Relaxed structures from a DFT study of Ge on Si's site next to a vacancy of O in SiO2 (P3221)

They can include metastable forms and reference structures, such as a clean host or a free molecule. Learned potentials proposed many of the starting structures, and made any amorphous part.

A periodic cell (GeO95Si47), relaxed in HSE06:
143
Lattice="-12.4556 4.3147 0 -2.4911 -12.9442 0 7.4733 4.3147 10.9336" pbc="T T T"
Si -8.683 -6.363 0.008
Si -11.146 -2.059 0
Si -6.145 -2.084 0.009
Si -1.175 -2.062 0.016
Si -3.62 -6.439 0.075
O -12.188 -5.908 0.614
O -4.794 -10.368 0.723
O -7.255 -6.131 0.718
O -9.725 -1.818 0.711
O -4.739 -1.763 0.722
O -12.223 2.521 0.746
O -7.26 2.555 0.717
O -2.272 -6.013 0.841
O -2.286 -11.037 1.076
O -9.77 -6.784 1.118
O -4.763 -6.849 1.128
O -12.239 -2.507 1.099
O -7.227 -2.519 1.122
O -2.257 -2.539 1.112
O -9.732 1.779 1.1
O -4.78 1.798 1.084
Si -3.696 -10.841 1.807
Si -6.185 -6.582 1.834
Si -11.217 -6.472 1.773
Si -8.651 -2.268 1.827
Si -3.67 -2.252 1.825
Si -11.134 2.053 1.839
Si -6.189 2.064 1.814
Si -1.166 -6.559 1.881
O -1.659 -7.957 2.513
O -11.721 -7.838 2.479
O -9.125 -3.63 2.539
O -4.166 -3.62 2.516
O 0.843 -3.63 2.545
O -6.667 0.692 2.511
O -1.68 0.723 2.499
O -6.662 -7.939 2.557
O -11.061 -5.352 2.936
O -6.04 -5.414 2.936
O -8.526 -1.109 2.942
O -3.528 -1.099 2.941
O -6.041 3.202 2.946
O -3.576 -9.713 2.958
O -0.977 -5.463 3.041
O 1.492 -1.12 2.963
Si -2.594 -8.642 3.644
Si -5.094 -4.317 3.636
Si -7.585 -0.005 3.639
Si -2.601 0.026 3.622
Si -10.037 4.327 3.639
Si -7.609 -8.635 3.66
Si -10.085 -4.293 3.654
Si -0.071 -4.301 3.69
O -3.505 -7.517 4.343
O -6.026 -3.211 4.34
O -1.043 -3.194 4.339
O -3.556 1.113 4.334
O -8.562 -7.538 4.353
O -10.963 -3.148 4.375
O 1.466 1.05 4.42
O -8.521 1.091 4.353
O -1.655 -9.354 4.744
O -4.157 -5.008 4.75
O -1.66 -0.66 4.737
O -9.033 3.628 4.712
O -9.172 -5.018 4.767
O 0.87 -4.944 4.832
O -6.644 -0.694 4.755
O -4.206 3.615 4.795
Si -1.191 -2.026 5.442
Si -8.677 -6.379 5.468
Si -3.671 -6.37 5.459
Si 1.332 -6.33 5.513
Si -6.165 -2.061 5.458
Si -8.645 2.249 5.466
Si -3.692 2.248 5.471
Si 1.311 2.242 5.489
O -7.242 -6.124 6.151
O -2.26 -6.097 6.181
O -4.756 -1.794 6.188
O 0.224 -1.76 6.153
O -2.263 2.521 6.158
O 2.722 2.527 6.211
O -9.726 -1.752 6.272
O -7.251 2.392 6.268
O -4.752 -6.859 6.549
O 2.694 -2.49 6.549
O 0.234 -6.82 6.588
O -7.241 -2.54 6.559
O -2.255 -2.488 6.558
O -4.734 1.753 6.603
O 0.227 1.805 6.6
O -7.238 6.108 6.601
Si -6.169 -6.587 7.263
Si -1.191 -6.566 7.292
Si -8.628 -2.283 7.325
Si -3.671 -2.267 7.285
Si 1.277 -2.241 7.266
Si -1.204 2.066 7.285
Si 3.798 2.053 7.314
Si -6.134 1.995 7.359
O 3.328 -7.965 8.006
O -1.667 -7.939 7.987
O -4.111 -3.658 7.963
O 0.788 -3.6 7.981
O -1.698 0.704 7.989
O 3.326 0.68 8.011
O -4.166 4.996 7.975
O -6.504 0.628 8.166
O -6.018 -5.432 8.37
O -1.071 -5.41 8.409
O -3.549 -1.119 8.417
O 1.413 -1.09 8.384
O -6.014 3.189 8.435
O -1.081 3.23 8.394
O 3.934 3.202 8.437
O 4.046 -5.48 8.482
Si 2.386 -8.637 9.132
Si -5.096 -4.309 9.072
Si -0.14 -4.297 9.104
Si 2.413 -0.063 9.111
Si -2.612 -0.004 9.112
Si -5.077 4.313 9.114
Si -0.109 4.302 9.1
Si -7.413 -0.155 9.244
O -6.059 -3.182 9.671
O 1.459 -7.514 9.817
O -1.08 -3.208 9.824
O -3.563 1.089 9.822
O -6.007 5.417 9.827
O -1.019 5.41 9.831
O 1.522 1.009 9.91
O 4.178 -3.432 10.106
O 3.38 -0.884 10.107
O -4.191 -5.01 10.214
O 0.808 -4.993 10.206
O -1.653 -0.678 10.216
O -4.127 3.627 10.223
O 0.834 3.554 10.173
O 5.808 3.618 10.251
Ge -6.255 -1.775 10.711
Si 1.284 -6.353 10.924
Si -1.196 6.582 10.924

A periodic cell (GeO95Si47), relaxed in DD-r2SCAN (41.7% exact exchange):
143
Lattice="-12.2604 4.2471 0 -2.4521 -12.7414 0 7.3562 4.2471 10.7833" pbc="T T T"
Si -8.535 -6.239 0.003
Si -10.958 -2.003 0.002
Si -6.04 -2.026 0.007
Si -1.147 -2.009 0.014
Si -3.549 -6.306 0.073
O -11.957 -5.823 0.571
O -4.663 -10.212 0.661
O -7.094 -6.031 0.664
O -9.522 -1.783 0.661
O -4.615 -1.744 0.668
O -11.982 2.478 0.687
O -7.092 2.501 0.665
O -2.179 -5.909 0.788
O -2.2 -10.861 1.107
O -9.573 -6.673 1.138
O -11.992 -2.472 1.132
O -7.066 -2.483 1.147
O -2.171 -2.5 1.142
O -9.528 1.748 1.128
O -4.648 1.769 1.122
O -4.637 -6.736 1.158
Si -11.032 -6.394 1.747
Si -3.627 -10.696 1.782
Si -6.078 -6.5 1.806
Si -8.503 -2.255 1.802
Si -3.601 -2.243 1.8
Si -10.949 1.998 1.811
Si -6.076 2.004 1.795
Si -1.132 -6.475 1.858
O -1.666 -7.869 2.434
O -11.552 -7.761 2.407
O -4.126 -3.608 2.443
O -6.58 0.635 2.449
O -1.68 0.67 2.429
O -6.585 -7.858 2.475
O -9.013 -3.614 2.464
O 0.8 -3.612 2.475
O -3.555 -9.597 2.949
O -5.98 -5.37 2.935
O -10.922 -5.307 2.929
O -8.417 -1.134 2.942
O -3.506 -1.122 2.936
O -5.98 3.113 2.945
O -0.989 -5.417 3.042
O 1.437 -1.136 2.953
Si -7.519 -8.498 3.606
Si -2.591 -8.501 3.587
Si -9.96 -4.225 3.601
Si -5.049 -4.248 3.585
Si -0.101 -4.233 3.642
Si -7.495 -0.006 3.594
Si -2.594 0.024 3.573
Si -9.911 4.262 3.585
O -3.486 -7.352 4.235
O -5.966 -3.116 4.236
O -1.061 -3.11 4.247
O -3.53 1.135 4.239
O -8.45 -7.376 4.255
O -10.827 -3.06 4.273
O -8.419 1.113 4.255
O 1.41 1.083 4.309
O -1.663 -9.157 4.715
O -9.055 -4.896 4.738
O -4.126 -4.884 4.727
O -6.571 -0.642 4.739
O -1.665 -0.612 4.711
O -8.926 3.611 4.685
O 0.833 -4.825 4.8
O -4.16 3.603 4.759
Si -8.531 -6.254 5.392
Si -3.608 -6.246 5.382
Si 1.319 -6.211 5.434
Si -6.06 -2.01 5.385
Si -1.165 -1.974 5.371
Si -8.503 2.235 5.393
Si -3.621 2.241 5.393
Si 1.297 2.237 5.407
O -7.088 -6.022 6.036
O 0.267 -1.733 6.026
O -2.179 2.489 6.032
O -2.183 -6.002 6.056
O -4.633 -1.772 6.06
O -9.526 -1.732 6.139
O -7.092 2.358 6.137
O 2.723 2.496 6.078
O -4.636 -6.758 6.495
O 0.272 -6.714 6.535
O -7.079 -2.513 6.511
O -2.171 -2.453 6.517
O 2.697 -2.458 6.505
O -4.61 1.734 6.549
O 0.269 1.777 6.545
O -7.084 6.008 6.543
Si -6.064 -6.51 7.166
Si -1.167 -6.49 7.19
Si -8.484 -2.275 7.223
Si -3.605 -2.257 7.188
Si 1.263 -2.236 7.166
Si -1.176 2.01 7.182
Si 3.743 1.997 7.206
Si -6.027 1.939 7.256
O -1.671 -7.861 7.836
O -4.076 -3.641 7.824
O 0.743 -3.594 7.829
O -1.702 0.649 7.832
O 3.235 0.624 7.846
O -4.13 4.871 7.828
O 3.243 -7.883 7.861
O -6.419 0.568 8.009
O -5.947 -5.397 8.302
O -1.089 -5.372 8.332
O -3.528 -1.138 8.337
O 1.356 -1.124 8.311
O -1.091 3.13 8.321
O 3.948 -5.433 8.396
O -5.952 3.095 8.36
O 3.84 3.105 8.357
Si 2.313 -8.507 9.006
Si -5.043 -4.249 8.956
Si -0.172 -4.236 8.978
Si 2.336 -0.059 8.979
Si -2.603 -0.003 8.982
Si -5.032 4.242 8.99
Si -0.14 4.234 8.976
Si -7.321 -0.16 9.114
O -5.993 -3.111 9.517
O 1.396 -7.366 9.645
O -1.094 -3.12 9.652
O 1.454 1.047 9.715
O -3.534 1.113 9.652
O -5.949 5.369 9.652
O -1.04 5.365 9.65
O 4.091 -3.332 9.919
O 3.296 -0.809 10.015
O -4.141 -4.89 10.117
O 0.766 -4.879 10.104
O -1.649 -0.624 10.105
O -4.092 3.612 10.123
O 0.794 3.553 10.083
O 5.687 3.599 10.147
Ge -6.15 -1.734 10.572
Si 1.275 -6.236 10.773
Si -1.163 6.497 10.776
